Crystal  Case  Functional  Remark  Result
amorphous In-Ga-O with In:Ga = 1:5  Ga atom (bonded to 4 O; 1.93 Å from the defect) at an O vacancy (charge 0; the missing O was bonded to 3 Ga; nearest metals Ga at 1.5 Å, Ga at 1.7 Å, Ga at 1.9 Å, Ga at 3.6 Å and Ga at 3.6 Å)  HSE06 on r2SCAN geometries  such values missed their lab check; a learned potential made the glass  ⁷¹Ga quadrupolar coupling constant C_Q -24.8 MHz
amorphous Ga-Zn oxide (Ga:Zn = 1:5)  O atom (bonded to 4 Zn; 3.15 Å from the defect) at an O vacancy (charge 0; the missing O was bonded to 1 Ga and 2 Zn; nearest metals Ga at 1.5 Å, Zn at 1.5 Å, Zn at 2.2 Å, Zn at 3.2 Å and Zn at 3.6 Å)  DFT (r2SCAN)  such values missed their lab check; a learned potential made the glass  electric quadrupole coupling constant C_Q of the O-17 nucleus 2.70 MHz; quadrupole asymmetry parameter η 0.26
reaction IrCl(CO)<sub>3</sub>(g) + Si<sub>2</sub>Cl<sub>6</sub>(g) → Ir(SiCl<sub>3</sub>)(CO)<sub>3</sub>(g) + SiCl<sub>4</sub>(g)  -  transition-state theory with Eckart tunneling on PW6B95-D3(BJ)//ωB97X-D3(BJ)  not checked against measurements  log10 of the bimolecular rate constant in cm³/(molecule·s) at 100 °C (high-pressure limit) -30.0; log10 of the bimolecular rate constant in cm³/(molecule·s) at 200 °C (high-pressure limit) -27.0; log10 of the bimolecular rate constant in cm³/(molecule·s) at 300 °C (high-pressure limit) -25.1; log10 of the bimolecular rate constant in cm³/(molecule·s) at 400 °C (high-pressure limit) -23.6
anatase TiO<sub>2</sub>  nitrogen–magnesium complex (N<sub>O</sub>–Mg<sub>Ti</sub>), charge 0, spin 1/2, about Cs symmetry, nucleus: Ti with 6 O at 1.90 to 1.97 Å, 4.5 Å from the atom with the most spin, mean of 2 alike  hybrid DFT (HSE06)  -  isotropic hyperfine parameter a for ⁴⁷Ti -0.48 MHz; ⁴⁷Ti anisotropic hyperfine coupling b (A∥ = a + 2b) -0.10 MHz; quadrupole coupling constant eQV_zz/h for titanium-47 11.7 MHz; η 0.64; integrated spin magnetization in the atom's Voronoi volume 0.000 electrons
Al(CH3)2Cp adsorbed on Al/Cu-terminated η2-CuAl(001) (axes b < c < a)  -  r2SCAN+rVV10//rev-vdW-DF2  the same calculation in rev-vdW-DF2 missed its lab check  formation energy (against Al(CH3)2Cp(g)) -1.69 eV; energy of formation from Al(s), CH<sub>4</sub>(g) and H<sub>2</sub>(g) 6.20 eV
amorphous Ga-Zn-O with Ga:Zn = 1:1  O atom (bonded to 2 Ga; 3.88 Å from the defect) at interstitial H (charge +1; as a hydroxyl; nearest metals Ga at 2.4 Å, Ga at 2.5 Å, Zn at 2.8 Å, Zn at 2.8 Å and Ga at 3.0 Å)  HSE06 on r2SCAN geometries  such values missed their lab check; a learned potential made the glass  electric quadrupole coupling constant C_Q of the O-17 nucleus -5.78 MHz
bare alpha-quartz SiO<sub>2</sub> (0001) with bridging-oxygen (siloxane) termination  reaction SiH(NMe2)3 → SiH(NMe2)2* + NMe2* (dissociative adsorption), 1.44 nm² cell  HSE06-D3(BJ)//r2SCAN+rVV10  r2SCAN+rVV10 missed its lab check on barriers; may be largely strain  energy barrier relative to the adsorbed reactants 3.65 eV; energy of the transition state with respect to the infinitely separated reactants 3.02 eV; overall energy barrier (largest rise from any state to a subsequent one) 3.65 eV
vitreous GeO<sub>2</sub>  one N2 molecule  r2SCAN+rVV10  not checked against measurements; a learned potential made the glass; in some cells the top is approximate, as no saddle converged  median activation energy of permeability for 5 model cells (peak of the lowest-barrier path across the glass, gas-phase reference) 0.65 eV; E<sub>perm</sub> incl. ZPE (top of easiest path through the glass vs. free gas, median of 5 cells) 0.70 eV; median diffusion activation energy E<sub>D</sub> (5 cells, maximum along the most favourable pathway through the glass, measured from the most stable site) 0.94 eV; E<sub>diff</sub> incl. ZPE (top of easiest path through the glass vs. lowest site, median of 5 cells) 0.97 eV
H-adsorbed Ag(111) (θ = 27.8 H/nm², initially adsorbate-free surface)  reaction H(g) → H(surface), 0.86 nm² cell  r2SCAN+rVV10  this method missed its lab check; a rebuilt layer, which a real surface needn't reach  mean ΔE<sub>rxn</sub> from zero up to this coverage -2.00 eV
Si<sub>0.5</sub>Ge<sub>0.5</sub>(100) surface with OH on the dimer Si and H on the dimer Ge, in a zigzag pattern along each row  band of the antisymmetric Hf-Cl stretch of Cl bonded to Hf (mixed with the motion of the slab's own bonds; 2 modes per cell) at the reacting site after the step O-H* + HfCl4 → O-HfCl3* + HCl, 1.2 nm² cell  r2SCAN+rVV10  not checked against measurements; one random arrangement of the alloy; the product may have lower forms; less sure, as it couples to atoms that were held  per-cell infrared absorption intensity for light polarized normal to the surface 23 km/mol
Al(C<sub>2</sub>H<sub>5</sub>)<sub>3</sub> on the Al/Sc-terminated (111) facet of Al<sub>3</sub>Sc after preadsorption of 2.5 Cp rings per nm²  2.03 nm² cell  rev-vdW-DF2  this method missed its lab check on clean surfaces; the surface itself rearranges; the clean surface's cell may differ in width  ΔE<sub>ads</sub> relative to the clean surface (positive = weaker adsorption) 0.41 eV
a shorted capacitor of tetragonal (P4mm) BaTiO3 (001) between Pt(001) electrodes  17 cation planes thick, ending in TiO2, fcc Pt strained to fit the film, abrupt single-domain model, with Al in place of all the outermost cations at its top interface, polarized toward the top interface, planes counted from the interface that the polarization points away from  r2SCAN+rVV10  not checked against measurements  out-of-plane polar cation–anion displacement δ<sub>z</sub> in cation plane 13 0.11 Å; out-of-plane polar cation–anion displacement δ<sub>z</sub> in cation plane 14 0.09 Å; out-of-plane polar cation–anion displacement δ<sub>z</sub> in cation plane 15 0.10 Å; out-of-plane polar cation–anion displacement δ<sub>z</sub> in cation plane 16 0.10 Å; out-of-plane polar cation–anion displacement δ<sub>z</sub> in cation plane 17 -0.07 Å